compound & space group & case & method & remark & heat of formation [eV atom⁻¹] & measured \\
\hline
CsHgBr3 & P63/mmc & - & PBE & doubtful: it includes the strain energy of another functional's geometry & -1.12 & - \\
AgNiSb & Pna2_1 & - & PBE & - & 0.04 & - \\
Ba2O6TiZr & P4mm & - & r2SCAN & - & -3.51 & - \\
Ge3N8Zr3 & R3 & - & vdW-DF-C09 & doubtful: it relaxed to a cell whose proportions differ from the given one's by over 8% & -0.94 & - \\
LaO6Sn2Ta & R-3 & - & MACE-MPA-0+D3(BJ) (machine-learned potential) & - & -2.51 & - \\
CdZn3O4 & Amm2 & - & SevenNet-l3i5 (machine-learned potential) & - & -1.28 & - \\
Al2AsSb & R3m & - & LDA & - & -0.30 & - \\
HfWSi2 & P4/mmm & - & r2SCAN & doubtful: it includes the strain energy of another functional's geometry & -0.13 & - \\
Se4SiTi & P2 & - & PBEsol & doubtful: it includes the strain energy of another functional's geometry & -0.38 & - \\
AlBi3O6 & R3 & - & LDA & - & -1.64 & - \\
Cd3S2Se & Cm & - & MACE-MPA-0 (machine-learned potential) & - & -0.64 & - \\
Pt3Si4Ti & Pm & - & r2SCAN & doubtful: it includes the strain energy of another functional's geometry & -0.63 & - \\
Pb5SSe4 & R-3m & - & PBEsol & - & -0.54 & - \\
TiTaO4 & I41md & - & SevenNet-l3i5 (machine-learned potential) & - & -2.86 & - \\
C3Ge5 & P-43m & - & PW91 & - & 0.65 & - \\
GeTi2O6 & C222 & - & r2SCAN & doubtful: it includes the strain energy of another functional's geometry & -2.73 & - \\
CuGeH12N2O6 & P-1 & - & r²SCAN+D3(BJ) & - & -0.93 & - \\
Ag3ClBr2 & P-3m1 & - & SevenNet-0 (machine-learned potential) & - & -0.44 & - \\
FeI2 & - & nanosheet & r2SCAN & - & -0.43 & - \\
lanarkite (O5Pb2S) & - & - & LDA & doubtful: it includes the strain energy of another functional's geometry & -1.66 & formation enthalpy = -1182 kJ/mol (298 K) \\
SiSn & P63mc & - & PBE & - & 0.16 & - \\
CaO6Sn2Sr & P4/mmm & - & SevenNet-0 (machine-learned potential) & - & -2.17 & - \\
N2SiZn & R3m & - & PET-OMat-S (machine-learned potential) & - & -0.53 & - \\
TiPt2Se6 & P-3m1 & - & PBE+D3(BJ) & - & -0.61 & - \\
Ag4Rh2HgSi & R3m & - & r2SCAN & doubtful: it includes the strain energy of another functional's geometry & 0.07 & - \\
HfCo6Ge6 & P6/mmm & - & MACE-MPA-0 (machine-learned potential) & - & -0.31 & - \\
YSc2N3 & C2/c & - & LDA & doubtful: it includes the strain energy of another functional's geometry & -2.43 & - \\
AuCuSn2 & P3m1 & - & PBE & - & -0.12 & - \\
Co2IrSi6 & P-3m1 & - & PBE & doubtful: it includes the strain energy of another functional's geometry & -0.45 & - \\
LiPSe2 & Cm & - & MACE-MPA-0+D3(BJ) (machine-learned potential) & - & -0.54 & - \\
AlGaSe3 & C2/m & - & SevenNet-0 (machine-learned potential) & - & -0.66 & - \\
GeHf3O8 & P4/mmm & - & PBE & - & -2.81 & - \\